At the PBE+D3(BJ) level, antimony telluride (R-3m) (-1% (0001) biaxial strain) shows an out-of-plane strain normal to (0001) of 1.063 %.